Calculated properties

| Crystal | Symmetry | Case | Functional | Remark | Result |
|---|---|---|---|---|---|
| m-ZrO2 | - | vacancy–Ga defect pair (Vac_{O}–Ga_{Zr}), charge 0, spin 1/2, on the O site with 3 Zr at a mean 2.09 Å, about C1 symmetry, nucleus: O with 3 Zr at 2.06 to 2.17 Å, 4.58 Å from the atom with the most spin | DFT-HSE06 | this charge is never the stable one | net p spin on the atom (in its PAW sphere) 0.020 electrons |
| amorphous In-Ga-O with In:Ga = 3:1 | - | Ga atom (bonded to 4 O; 3.38 Å from the defect) at interstitial H (charge -1; as H on metal; nearest metals Ga at 1.6 Å, Ga at 2.9 Å, In at 2.9 Å, In at 3.0 Å and Ga at 3.2 Å) | DFT-r2SCAN | not checked against measurements; a learned potential made the glass; usually not the lowest form at this charge; without the cell's charged background, about 0.2 eV higher per unit of positive charge; with the core hole its sign may differ | initial-state Ga 1s binding-energy shift (relative to its element's mean in the defect-free film) -0.01 eV; initial-state Ga 1s binding-energy shift (relative to the same atom without the defect) -0.08 eV |
| a regular As-As bond near the interface of Al2O3 on As-terminated GaAs(001) | - | 1.0 Å into the GaAs from interface 1, the upper As-terminated (001) face of GaAs against Al2O3, total charge 0, reaction: As-As + NH3 → As-NH2 + H-As | HSE06 + transition-state theory with a kT/h prefactor | one path at one site in one model; not checked against measurements | log10 of the zero-point-corrected forward rate per second (at 125 °C) -12.7; log10 of the zero-point-corrected forward rate per second (at 400 °C) -2.0 |
| Cp(ads) → cyclo[CCHCHCHCH](ads) + H(ads) on Ti5Si3(0001) (Si/Ti termination) | - | - | harmonic transition-state theory on optB88-vdW//rev-vdW-DF2 | the same calculation in rev-vdW-DF2 missed its lab check on barriers; the program warned about an electronic state | log10 of the forward rate constant in s⁻¹ (200 °C) 5.4; log10 of the forward rate constant in s⁻¹ (300 °C) 6.7; log10 of the forward rate constant in s⁻¹ (400 °C) 7.7; log10 of the backward rate constant in s⁻¹ (300 °C, per site at unit coverages) -1.5 |
| cubic AlP | - | La substituting for Al, neutral, 1e20 defects/cm³ | r2SCAN + T-matrix and Boltzmann transport | this method missed its lab check | lattice thermal conductivity at 300 K (with only the defect's mass change) 43.9 W/(m K); lattice thermal conductivity at 300 K (with only the defect's force-constant change) 42.3 W/(m K) |
| 2H-AlN | - | Ti–Ca defect pair (Ti_{Al}–Ca_{Al}), charge -1, spin 1/2, about Cs symmetry, nucleus: Ti with 4 N at 1.90 to 2.05 Å, part of the defect and with the most spin | DFT-HSE06 | transition-metal guests' couplings missed their lab check; much of the isotropic part may be the PAW potential's error; the orbital term is left out, and may be large | principal ⁴⁷Ti hyperfine value (smallest in size) 21.2 MHz; principal ⁴⁷Ti hyperfine value (middle in size) 21.6 MHz; principal ⁴⁷Ti hyperfine value (largest in size) 69.1 MHz; core-polarization part of the isotropic ⁴⁷Ti hyperfine coupling 55.3 MHz |
| germanium dangling bond with two Si back-bonds and one Ge back-bond near the SiO2/Si0.25Ge0.75(001) interface, Si0.25Ge0.75 relaxed | - | 1.4 Å into the Si0.25Ge0.75 from interface 1, total charge 0, reaction: Ge• + NH3 → Ge-NH2 + H | r2SCAN+rVV10 | one path at one site in one model; the released atom ends up bonded, not free; an end point may not be fully relaxed; the path dips below its start; the products have a lower arrangement; not checked against measurements | reaction energy (final less initial state) 0.84 eV |
| interstitial oxygen near the interface of an Al2O3 layer on As-terminated In0.5Ga0.5As(001) | - | 0.2 Å into the In0.5Ga0.5As from interface 1, the upper As-terminated (001) face of In0.5Ga0.5As against Al2O3, bonded to 1 Al + 1 As at charge +2, bonded to 1 Al + 1 As at charge 0 | HISS | one site in one model; shallow levels aren't counted; includes a wider rearrangement of the stack | stable charge across the gap of In0.5Ga0.5As 0.00 e |
| antipolar orthorhombic (Pbca) Hf0.5Zr0.5O2 with Y on 3.12% of the cation sites and H on 1.56% of the anion sites | - | stress-free, one quasi-random Zr16Hf15YO63H cell | DFT-r2SCAN | not checked against measurements | shortest edge of the pseudocubic cell 5.034 Å; middle edge of the pseudocubic cell 5.091 Å; longest edge of the pseudocubic cell 5.253 Å |
| clean (10-10)-oriented GaN surface | - | reaction SiH4(g) → SiH3* + H* (dissociative adsorption; SiH3 goes to the N atom and H to the Ga atom) at two top atoms that face each other across a trough (bare Ga and bare N), 1.32 nm² cell | r2SCAN+rVV10 | - | zero-point correction to the adsorption energy before reaction 0.05 eV; zero-point correction to the reaction energy (from the separated reactants to the product) 0.05 eV |
| amorphous In-Ga-Zn-O (In:Ga:Zn = 5:1:3) | - | O atom (neighbours Ga at 1.82 Å (which has 4 O), Zn at 1.99 Å (4 O), In at 2.10 Å (5 O); 2.57 Å from the defect) at an O vacancy (charge +2; the missing O was bonded to 2 In and 1 Ga; nearest metals In at 1.4 Å, In at 2.5 Å, Zn at 2.9 Å, Ga at 3.0 Å and Zn at 3.3 Å) | LAK ΔSCF on r2SCAN geometries | not checked against measurements; a learned potential made the glass; includes a lasting rearrangement of the glass; without the cell's charged background, about 0.2 eV higher per unit of positive charge | core-level O 1s binding-energy shift (relative to its element's mean in the defect-free film) 0.19 eV |
| zincblende Si0.5Ge0.5 | - | vacancy–Sn defect pair (Vac_{Si}–Sn_{Ge}), an ordered alloy, charge -1, spin 1/2, about Cs symmetry, nucleus: Si with 4 Ge at 2.39 to 2.41 Å, 2.41 Å from the atom with the most spin, mean of 2 alike | DD-PBE0 on HSE06 geometries | sensitive to the k-mesh | net spin on the atom (in its Voronoi cell) 0.033 electrons |
| amorphous In-Zn-O with In:Zn = 1:5 | - | O atom (of a hydroxyl; neighbours Zn at 1.97 Å (which has 4 O), Zn at 2.01 Å (4 O), Zn at 2.06 Å (4 O); H at 1.006 Å; 1.01 Å from the defect) at interstitial H (charge +1; as a hydroxyl; nearest metals Zn at 2.2 Å, Zn at 2.3 Å, Zn at 2.4 Å, Zn at 2.5 Å and Zn at 2.6 Å) | r2SCAN with a full core hole | such values missed their lab check; a learned potential made the glass | shift of the onset of the O K-edge absorption (relative to the same atom without the defect) 1.94 eV; shift of the centroid of the O K-edge absorption (relative to the same atom without the defect) 0.98 eV |
| amorphous In-Zn-O with In:Zn = 5:1 | - | O atom (bonded to 4 In; 3.19 Å from the defect) at interstitial H (charge +1; as a hydroxyl; nearest metals In at 2.7 Å, Zn at 2.7 Å, In at 2.8 Å, In at 2.9 Å and In at 3.2 Å) | DFT-r2SCAN | such values missed their lab check; a learned potential made the glass; includes a lasting rearrangement of the glass | quadrupole coupling C_Q of ¹⁷O -1.43 MHz; field-gradient asymmetry η 0.68 |
| zincblende BN | - | N vacancy defect, net spin 1 μB at charge +2 and 0 μB at charge +1 | DD-r2SCAN | such values missed their lab check | vertical emission energy if radiative (electron capture at charge +2) 4.51 eV; vertical photoionization energy (electron release from charge +1) 6.66 eV; vertical photoionization energy (hole release from charge +2) 2.17 eV |
| SiO2 on Si3N4 | - | N atom (bonded to 1 H at 1.01 Å and 2 Si at 1.71 to 1.75 Å; 5.1 Å from the defect's centre; 2.9 Å into the amorphous Si3N4 from the other interface) at an N vacancy (charge 0; spin moment 1 μB; 5.8 Å into the amorphous Si3N4 from the interface) in a stack | r2SCAN ΔSCF on HSE06 geometries | atoms' shifts narrowly missed their lab check; one small model of the interface; the mean of any spin-split line; atoms move off their sites; a lower structure may be missing | core-level N 1s binding-energy shift (relative to the same atom without the defect) 0.12 eV |
| uncovered (111) face of iridium | - | band of the Si-H stretch of SiH bonded to Cl and two Ir (one mode per cell) at the reacting site before the step SiH2Cl* → SiH2* + Cl* (earlier: SiH2Cl2 dissociates at its bond to Cl), 1.0 nm² cell | r2SCAN+rVV10 | not checked against measurements; one H had left the Si atom beforehand, which the equation doesn't show | infrared intensity (per cell, field normal to the surface) 19 km/mol |
| amorphous Ga-Zn-O with Ga:Zn = 1:2 | - | O atom (bonded to 2 Ga and 1 Zn; 2.87 Å from the defect) at interstitial H (charge -1; as a hydroxyl; nearest metals Zn at 2.5 Å, Ga at 2.5 Å, Zn at 2.6 Å, Zn at 2.7 Å and Zn at 3.0 Å) | DFT-r2SCAN | not checked against measurements; a learned potential made the glass; metals trap two of the electrons, and in HSE06 such forms are almost never as stable as charge +1; includes a lasting rearrangement of the glass; without the cell's charged background, about 0.2 eV higher per unit of positive charge; with the core hole its sign may differ | initial-state O 1s binding-energy shift (relative to its element's mean in the defect-free film) 0.10 eV; initial-state O 1s binding-energy shift (relative to the same atom without the defect) -0.26 eV |
| protonolysis reaction SiH3N(CH3)2(g) + HBr(g) → SiH2BrN(CH3)2(g) + H2(g) | - | - | ωB97M-V//ωB97X-D3(BJ) | - | Eckart tunneling factor at the highest transition state (100 °C) 1.2; Eckart tunneling factor at the highest transition state (200 °C) 1.1; Eckart tunneling factor at the highest transition state (300 °C) 1.1; Eckart tunneling factor at the highest transition state (400 °C) 1.1 |
| amorphous In-Ga-Zn-O (In:Ga:Zn = 1:2:1) | - | O atom (bonded to 2 In, 1 Ga and 1 Zn; to 2 In and 1 Ga without the defect; 3.26 Å from the defect) at interstitial H (charge -1; as a hydroxyl; nearest metals In at 2.5 Å, Zn at 2.6 Å, In at 2.7 Å, In at 2.7 Å and Zn at 2.8 Å) | DFT-r2SCAN | such values missed their lab check; a learned potential made the glass; it may ionize in a larger cell; metals trap two of the electrons, and in HSE06 such forms are almost never as stable as charge +1; includes a lasting rearrangement of the glass | quadrupole coupling C_Q of ¹⁷O -1.88 MHz; field-gradient asymmetry η 0.79 |
| Ru at the Rh/TiN coincidence phase boundary with (111) planes facing each other and N-terminated TiN | - | one solute atom per 1.00 nm², matched at 16:13 surface cells, rotated by 13.9°, TiN strained by -0.4% and -0.4% | DFT-r2SCAN | this method missed its lab check; an idealized interface, with no sites tried inside the TiN; the host has moments that may be an artifact | Rice-Wang change in the work of separation per solute atom (negative if embrittling) (solute on the Rh fracture surface) 0.01 eV; change in the work of separation per area (solute on the Rh fracture surface) 0.00 J/m² |
| gaseous SnF3(OH) | - | name: trifluoro(hydroxo)tin | binary-encounter-Bethe (BEB) theory on G0W0 levels//ωB97X-D3(BJ) | not checked against measurements | total electron-impact ionization cross section at 15 eV 0.0931 Å²; total electron-impact ionization cross section at 20 eV 1.38 Å²; total electron-impact ionization cross section at 30 eV 3.99 Å²; total electron-impact ionization cross section at 50 eV 6.73 Å²; total electron-impact ionization cross section at 70 eV 7.83 Å²; total electron-impact ionization cross section at 100 eV 8.27 Å² |
| bare Rh(111) | - | band of the antisymmetric deformation of CH3 bonded to Si (mixed with the umbrella of CH3 bonded to N; 6 modes per cell) at the reacting site after the step SiMe3(NMe2) → SiMe3* + NMe2*, 1.0 nm² cell | rev-vdW-DF2 | such values missed their lab check in r2SCAN+rVV10; the product may have lower forms | harmonic wavenumber (intensity-weighted mean) 1384 cm-1 |
| BAs | F-43m | in tension along [210], other stresses relaxed | DFT-r2SCAN | not checked against measurements | engineering tensile strain at the peak stress 22.5 % |
| hydroxylated α-cristobalite SiO2(101) with 4.9 single silanols per nm² | - | reaction O-WCl4* + BH3 → O-WHCl3* + BH2Cl (ligand swap with a co-reactant; following O-H* + WCl5 → O-WCl4* + HCl; the grafted W is bonded to one O and one OH of the surface), 1.63 nm² cell | r2SCAN+rVV10 | not checked against measurements; a lower path may exist | activation barrier (from the adsorbed state) 0.83 eV; transition-state energy (relative to the separated reactants) -0.15 eV; reverse barrier (from the adsorbed state) 0.67 eV; overall barrier (largest rise from any state to a later one, desorption included) 1.13 eV |
| anatase TiO2(001) surface hydroxylated with 4.7 singly coordinated (terminal) OH per nm² | - | reaction OH* + tBuOH → OtBu* + H2O (surface group's replacement), 1.28 nm² cell | transition-state theory on RPBE//r2SCAN+rVV10 | not checked against measurements | log10 of the rate constant of crossing the barrier in s⁻¹ (from the adsorbed state, 100 °C) 0.2; log10 of the rate constant of crossing the barrier in s⁻¹ (from the adsorbed state, 200 °C) 2.9; log10 of the rate constant of crossing the barrier in s⁻¹ (from the adsorbed state, 300 °C) 4.7; log10 of the rate constant of crossing the barrier in s⁻¹ (from the adsorbed state, 400 °C) 6.0 |
| monoclinic (P21/c) Hf0.5Zr0.5O2 with Ba on 3.12% of the cation sites and Ta on 6.25% of the cation sites | - | stress-free, one quasi-random Zr15Hf14Ta2BaO64 cell | HSE06 on r2SCAN+rVV10 geometries | not checked against measurements | calculated band gap (counting any defect levels) 4.92 eV |
| gaseous AlCl2(iPr-amd)⁻ | - | doublet, anion of: dichloro(N,N'-diisopropylacetamidinato)aluminium | ωB97X-D3(BJ) | the ion is at best metastable | Hirshfeld charge on the Al atom 0.43 e; Hirshfeld charge on each Cl atom -0.33 e; Hirshfeld charge on the N,N'-diisopropylacetamidinato ligand -0.77 e; Hirshfeld spin population on the Al atom 0.04; lowest Hirshfeld spin population on one Cl atom 0.00; highest Hirshfeld spin population on one Cl atom 0.01 |
| bilayer of WSiGeN4 (N-Ge-N-W-N-Si-N from the bottom) on WSiGeN4 (N-Si-N-W-N-Ge-N from the bottom) in AbBcBbA CbBaBbC stacking | - | sites lettered from the bottom, anions in capitals | optB86b-vdW | not checked against measurements | energy relative to AbBcBbA BaAcAaB stacking 31.69 meV per unit cell; interlayer spacing between the facing atomic planes 2.977 Å; interlayer shear mode of rigid layers 9.3 cm-1; interlayer breathing mode of rigid layers 23.7 cm-1 |
| MFM capacitor at V = 0 (film: Pca21 Hf0.5Zr0.5O2 (001), both electrodes: Mo (110)) | - | 8 cation planes thick, ordered alloy, bcc Mo strained to fit the film, abrupt single-domain model, polarization counted from cubic fluorite, with 1/2 N added for each outermost cation at its top interface, polarized toward the top interface | LDA on r2SCAN+rVV10 geometries | not checked against measurements | out-of-plane electric field in the film (negative if it opposes the polarization) 0.8 MV/cm |
| clean (010) face of orthorhombic NiSi (Pnma, shortest axis b) | - | surface Ni atom (bonded to 4 Si, and to Sn of the adsorbate; 0.1 Å above the adsorbate-free surface's top heavy atom) beside reacted Sn(NMe2)4 (split into C6H18N3Sn (on Ni and Si) and C2H6N (on Si)), coverage 0.44 per nm² | PBEsol ΔSCF on r2SCAN+rVV10 geometries | its lab check passed, but had no case like this; the thin slab distorts; the surface is metastable, as it has a lower form; other products may be lower | core-level Ni 2p3/2 binding-energy shift (relative to the substrate's own line) -0.51 eV |
| Mg and Mo co-doped wurtzite AlN (6.25% and 2.08% of cation sites, respectively) | - | stress-free, one quasi-random Al44Mg3MoN48 cell, lowest unconstrained path found for polarization reversal in 48 formula units | DFT-r2SCAN | not checked against measurements | switching barrier 73.4 meV per formula unit |